r²SCAN+rVV10 gives polar orthorhombic (Pca21) Hf0.5Zr0.5O2 with Sr on 3.12% of the cation sites and compensating vacancies on 1.56% of the O sites ((001) film at 0% biaxial strain, one quasi-random Zr16Hf15SrO63 cell) a d_mean(Sr), bond length of 2.440 Å.